orthorhombic SnHg2PbS4 in Pmmm, #47 by HSE06 hybrid DFT (remark: doubtful: it includes the strain energy of another functional's geometry) -> formation enthalpy -0.21 eV/atom